Computed values

AsCu3S4 (I-42m), at 4.5 GPa / PBEsol / reflectance at 589 nm: 31.93 % / optical constant n at 589 nm: 3.368 / extinction coefficient at 589 nm: 0.845 / optical constant n at 193 nm: 2.370 / extinction coefficient at 193 nm: 1.523 [experimental value: AsCu3S4 (enargite, Pmn21) at ambient pressure: refractive index 3.14 (greatest principal value)]